{"formula": "rearranged OH-bearing amorphous SiO2 surface at an adsorbed HCl coverage of 4.1 nm⁻²", "case": "reaction HCl(g) → HCl(surface, split or whole), A = 1.45 nm² per surface cell", "xc": "rev-vdW-DF2//r2SCAN+rVV10", "remark": "not checked against measurements; a rebuilt layer, which a real surface needn't reach; one patch of a glass that a learned potential made", "mean ΔE_rxn from zero up to this coverage [eV]": -0.47, "mean ΔE_rxn from 2.8 nm⁻² up to this coverage [eV]": -0.38}
{"formula": "gaseous bis(acetylacetonato)palladium (Pd(acac)2)", "case": "Pd atom (bonded to 4 O), in the isolated-molecule limit", "xc": "HSE06 ΔSCF on r2SCAN+rVV10 geometries", "remark": "its lab check passed, but lacked some of these elements; less sure for a transition metal in a compound", "core-level Pd 3d5/2 binding-energy shift (relative to Pd bonded to 8 C in gaseous PdCp(allyl)) [eV]": 0.50}
{"formula": "ZnO (zinc(II) oxide)", "case": "substitutional C impurity at the O site, charge 0, spin 1, about C1 symmetry, nucleus: O with 4 Zn at 1.97 to 2.00 Å, 3.18 Å from the atom with the most spin, mean of 2 alike", "xc": "HSE06", "remark": "the sign means little, as η is near 1", "quadrupolar coupling constant χ of oxygen-17 [MHz]": 0.41, "η": 0.93}
{"formula": "gaseous Al(MeCp)Me2", "case": "name: dimethyl(methylcyclopentadienyl)aluminium", "xc": "binary-encounter-Bethe (BEB) theory on Hartree-Fock orbitals with an ωB97M-V threshold", "remark": "not checked against measurements", "total ionisation cross section σ_ion for 50 eV electrons [Å²]": 21.2, "total ionisation cross section σ_ion for 70 eV electrons [Å²]": 22.3, "total ionisation cross section σ_ion for 100 eV electrons [Å²]": 21.5, "total ionisation cross section σ_ion for 200 eV electrons [Å²]": 16.8, "total ionisation cross section σ_ion for 500 eV electrons [Å²]": 9.69, "total ionisation cross section σ_ion for 1000 eV electrons [Å²]": 5.84}
{"formula": "unpassivated, adsorbate-free Si(001) surface, 2×1", "case": "reaction Si2H6(g) → Si2H5* + H* (dissociative adsorption; Si2H5 goes to the Ge atom and H to the Si atom) at neighbouring atoms of two dimers in one row (bare Si and bare Ge), lateral cell area of 2.36 nm²", "xc": "transition-state theory on rev-vdW-DF2//r2SCAN+rVV10", "remark": "r2SCAN+rVV10 missed its lab check on barriers; a state with two lone dangling bonds may have a lower, spin-polarized form", "base-10 logarithm of the per-site rate (s⁻¹, per free site) of barrier crossing from the gas at 1 Torr and 400 °C": 2.4, "base-10 logarithm of the per-site rate (s⁻¹, per free site) of barrier crossing from the gas at 1 Torr and 600 °C": 2.3, "base-10 logarithm of the per-site rate (s⁻¹, per free site) of barrier crossing from the gas at 1 Torr and 800 °C": 2.3, "base-10 logarithm of the per-site rate (s⁻¹, per free site) of barrier crossing from the gas at 1 Torr and 1000 °C": 2.3, "base-10 logarithm of the rate constant (s⁻¹) at 400 °C, with the adsorbed state as the initial state": 9.2, "base-10 logarithm of the rate constant (s⁻¹) at 600 °C, with the adsorbed state as the initial state": 9.9}
{"formula": "InGaZnO4", "sg": "P2/m", "case": "Fe on Ga's site, Ga and Zn ordered in rows, charge +1, spin 2, about Cs symmetry, nucleus: Zn with 4 O at 1.97 to 2.00 Å, 3.33 Å from the atom with the most spin, mean of 2 alike", "xc": "HSE06", "remark": "the isotropic part lacks core polarization", "⁶⁷Zn A-tensor principal value closest to zero [MHz]": 1.10, "middle ⁶⁷Zn A-tensor principal value (ordered by magnitude) [MHz]": 1.28, "largest-magnitude principal value of the ⁶⁷Zn hyperfine tensor [MHz]": 2.06}
{"formula": "unsupported 8-cation-layer Hf0.5Zr0.5O2 (100) slab cleaved from the tetragonal P42/nmc phase", "case": "3.6 x 3.6 x 5.2 Å reference cell for hkl, interleaved Hf and Zr planes, top and bottom surfaces each with 4 H2O adsorbed per 37 Å² cell", "xc": "PBEsol on r2SCAN+rVV10 geometries", "remark": "not checked against measurements", "excess energy over the bulk monoclinic (P21/c) polymorph and free H2O molecules at 0 K [meV per cation]": -61.0, "energy of the parent bulk crystal relative to the bulk monoclinic (P21/c) phase [meV per cation]": 106.7}
{"formula": "polar Pca2₁ phase of HfO2 with 3.12 cat.% Ca and compensating vacancies on 1.56% of O sites", "case": "(111) layer strained biaxially by -3%, random alloy modelled by a single Hf31CaO63 SQS, no domain walls, long axis as 1 and polarization direction as 3, fluorite taken as the nonpolar reference", "xc": "GGA-PBEsol", "remark": "not checked against measurements", "elastic constant C44 [GPa]": 88, "elastic constant C55 [GPa]": 90, "elastic constant C66 [GPa]": 128}
{"formula": "gas-phase reaction WOF → WF + O", "xc": "r2SCAN-D4//PBE0-D3(BJ)", "remark": "not checked against measurements", "reaction enthalpy ΔrH at T = 298 K [kJ/mol]": 750.1}
{"formula": "wurtzite Al0.67Sc0.33N with Zn on 6.25% of the cation sites and compensating vacancies on 2.08% of the N sites", "case": "stress-free, one quasi-random Al29Sc16Zn3N47 cell, lowest unconstrained path found for polarization reversal in 48 formula units", "xc": "LDA", "remark": "not checked against measurements", "ferroelectric switching barrier [meV per formula unit]": 60.1}
{"formula": "unpassivated, adsorbate-free Si(001) surface, 2×1", "case": "neutral N atom on Si's site, lateral cell area of 2.36 nm²", "xc": "RPBE//r2SCAN+rVV10", "remark": "r2SCAN+rVV10 missed its lab check; includes a rearrangement of the surface; the dopant has lost some of that site's bonds", "segregation energy from layer 9 to layer 2, negative if favorable [eV]": -0.99}
{"formula": "near-interfacial V_O defect with one N atom added, a-Al2O3 on a-InGaZn4O7", "case": "0.2 Å into the a-InGaZn4O7 from interface 2", "xc": "HSE06", "remark": "one site in one model; a metastable level; this method missed its lab check", "trap energy ET − EV for the +1/0 transition, with respect to the a-InGaZn4O7 valence band [eV]": 1.07}
{"formula": "β-Si3N4(0001) with 6.0 NH2 and 6.0 NH per nm²", "case": "etch step (*N)2(*NH)SiF + H2O(g) → (*N)(*NH)SiF(OH) + *NH (H2O breaking the Si-N back bond (to *N)), 1.50 nm² cell", "xc": "rev-vdW-DF2//r2SCAN+rVV10", "remark": "r2SCAN+rVV10 missed its lab check on barriers; a lower path may exist", "intrinsic barrier from the adsorbed state [eV]": 2.45, "transition-state energy vs. reactants at infinite separation [eV]": 2.05, "activation energy of the reverse reaction [eV]": 1.65}
{"formula": "molecular N2 interstitial defect in amorphous InZnO (In/Zn = 1/2)", "case": "site adjoining a void, optimized at q = 0 to molecular N2, one N with no M–N bond, the other with a 2.45 Å bond to In, εF at the CBM, chemical potential from N2 gas", "xc": "r²SCAN", "remark": "a learned potential made the glass; not checked against measurements; without dispersion; one site in one model", "defect formation energy, q = 0 [eV]": 1.26}
{"formula": "TiC", "sg": "Fm-3m", "case": "B trapped at a vacancy of Ti, B next to 4 C, host C displaced off the lattice sites, including the vacancy's formation, B taken from B2H6 with release of H2, removed Ti referred to the pure element", "xc": "RPBE on rescaled r2SCAN geometries", "remark": "not checked against measurements", "energy of solution ΔE_sol (ZPE not included) [eV]": 4.76, "energy of solution corrected for zero-point vibrations using r2SCAN frequencies [eV]": 4.45}
{"formula": "TiCl4 on hydroxylated bixbyite Y2O3(111) with 3.1 bridging OH per nm²", "case": "coverage 0.52 × 10¹⁴ cm⁻², molecular state", "xc": "RPA@PBEsol//r2SCAN+rVV10", "remark": "not checked against measurements; at best metastable, as a reacted form is lower in r2SCAN+rVV10", "binding energy to the surface (negative if bound) [eV]": -3.05}
{"formula": "reaction Co(CO)4* → Co(CO)3* + CO* on Si-terminated CoSi2(111) precovered with 3.6 CO per nm²", "case": "lateral cell area: 1.12 nm²", "xc": "harmonic transition-state theory on rev-vdW-DF2", "remark": "this method missed its lab check on clean surfaces' barriers; the barrier may be far too high, as the top wasn't joined to the reactant; no saddle, as the path falls straight to the products; may be too fast, as any rise to the separated fragments isn't counted", "log10 of the rate constant of the forward reaction in s⁻¹ at 200 °C": 10.0, "log10 of the rate constant of the forward reaction in s⁻¹ at 300 °C": 10.5, "log10 of the rate constant of the forward reaction in s⁻¹ at 400 °C": 10.9, "base-10 logarithm of the reaction probability per incident gas molecule at 300 °C, if not blocked by the layer": 0.0}
{"formula": "Si", "sg": "Fd-3m", "case": "recoiling Si atom, bonded to 4 Si, 144-atom cell at 0 K, kicked along [1 0.47 0.85], 16° from pointing at a bonded neighbour, on a line that passes 0.7 Å from the Si atom 2.3 Å ahead, one trajectory after a recoil of 14.3 eV", "xc": "r2SCAN molecular dynamics", "potential energy relative to the perfect crystal at 3.43 fs [eV]": 1.00, "potential energy relative to the perfect crystal at 5.83 fs [eV]": 3.18, "potential energy relative to the perfect crystal at 8.54 fs [eV]": 6.42, "potential energy relative to the perfect crystal at 12.15 fs [eV]": 7.38, "potential energy relative to the perfect crystal at 17.55 fs [eV]": 4.12, "potential energy relative to the perfect crystal at 25.17 fs [eV]": 4.76}
{"formula": "Si3Ge (P-4m2) with Sb on 3.12% of the Ge sites (3.8×10²⁰ cm⁻³)", "case": "ordered alloy, periodic array of neutral dopants, at the undoped r2SCAN lattice, no spin-orbit coupling", "xc": "LAK on r2SCAN geometries", "remark": "not checked against measurements", "free-electron density normalized to the dopant density (n/N_dop)": 1}
{"formula": "monoclinic (P21/c) ZrO2 with La on 6.25% of the cation sites and compensating vacancies on 1.56% of the O sites", "case": "clamped to the polar phase's (111) plane at 0% biaxial strain, in its own lowest orientation, one quasi-random Zr30La2O63 cell", "xc": "r2SCAN+rVV10", "remark": "not checked against measurements; the monoclinic phase is strongly distorted", "εr^S (static, mean)": 22.7, "clamped out-of-plane static dielectric constant, long axis tilted ~55° and 2-fold axis ~55° from the film normal, the normal lying within the obtuse angle": 24.5, "mean electronic dielectric constant": 5.05, "lowest principal low-frequency permittivity at constant strain, electronic plus ionic": 20.6, "intermediate principal static dielectric constant (strain-clamped)": 22.0, "maximum principal static dielectric constant, strain-clamped": 25.6}
{"formula": "decomposition of MoNBr* to MoBr* + N* on the Mo/N-terminated (001) surface of β-Mo2N", "xc": "harmonic transition-state theory on r2SCAN+rVV10//rev-vdW-DF2", "remark": "the same calculation in rev-vdW-DF2 missed its lab check on barriers; the surface itself rearranges", "log10 of the rate constant of the forward reaction in s⁻¹ at 200 °C": 4.1, "log10 of the rate constant of the forward reaction in s⁻¹ at 300 °C": 5.6, "log10 of the rate constant of the forward reaction in s⁻¹ at 400 °C": 6.7, "log10 of the backward rate constant in site⁻¹ s⁻¹ at 300 °C and unit coverages": 10.5}
{"formula": "magnesium aluminum oxide spinel", "case": "As interstitial defect", "xc": "HSE06", "remark": "a lower state may be missing; a charge may not be stable; this method missed its lab check on levels", "no-phonon line energy for hole trapping by the defect in charge state +2 [eV]": 3.68, "relaxation energy E_rel (hole capture, initial charge +2) [eV]": 2.35, "average phonon energy for hole capture in charge state +2 [meV]": 57, "classical activation barrier to radiationless hole capture at a centre of charge +2 [eV]": 0.19, "PL band maximum ħω_max for radiative capture of a VBM hole in charge state +2 [eV]": 1.33, "spectral width of the emission at room temperature (h⁺ capture, initial q = +2) [eV]": 0.96}
{"formula": "monoclinic (P21/c) ZrO2 with Ce on 12.5% of the cation sites, with the dopants clustered on neighbouring sites", "case": "stress-free, Zr28Ce4O64 cell", "xc": "r2SCAN+rVV10", "remark": "not checked against measurements", "ΔE vs. Pca2_1 [meV per formula unit]": -7.5}
{"formula": "TiO2 (rutile)", "case": "(111) film at +3% biaxial strain, space group Cc, the ideal rutile cell's axes a ≤ b, single domain at 0 K and fixed strain", "xc": "GGA-PBEsol", "remark": "the same calculation in r2SCAN+rVV10 missed its lab check; functionals disagree on how polar it is; the cell is polar, so this may be a frozen ferroelectric's response; undoped rutile TiO2 comes out much too soft", "mean zero-frequency dielectric permittivity ε(0)": 186, "static relative permittivity along the film normal": 240, "static dielectric constant ε0 in the a direction": 111, "static εr along b": 111, "zero-frequency relative permittivity for E ∥ c": 336}